Calculated properties

- hexagonal BeMg$_{3}$ in P6$_{3}$/mmc, #194: DFT-PBEsol Debye temperature from elastic constants 466.3 K
- tetragonal Ir$_{3}$Ti in I4/mmm, #139: DFT-PBEsol Debye temperature from elastic constants 438.5 K
- delta-WN in P-6m2: DFT-PBEsol Debye temperature from elastic constants 513.0 K
- cubic PbBa$_{3}$Se$_{4}$ in Pm$\bar{3}$m, #221: PET-OMAD-S (machine-learned potential) Debye temperature from elastic constants 193.9 K
- rhombohedral AlH$_{3}$ in R$\bar{3}$c, #167, 15 GPa: DFT-PBEsol Debye temperature from elastic constants 1087 K
- wolframite-type TaScO$_{4}$: PET-OMAD-S (machine-learned potential) Debye temperature from elastic constants 472.0 K
- MoPt in Pmma: DFT-PBEsol Debye temperature from elastic constants 419.8 K
- MgCdSe2 in P3m1: DFT-PBEsol Debye temperature from elastic constants 200.1 K
- AlPb3 in Pm-3m: DFT-PBEsol (remark: doubtful) Debye temperature from elastic constants 107.5 K
- tetragonal AlRhCuNb in P4mm, #99: DFT-PBEsol Debye temperature from elastic constants 454.9 K
- MgGeN2 in R3m, +2.4% biaxial strain in the (0001) plane: DFT-PBEsol Debye temperature from elastic constants 568.1 K
- cubic Mo$_{2}$WRu in Fm$\bar{3}$m, #225: DFT-PBEsol Debye temperature from elastic constants 368.3 K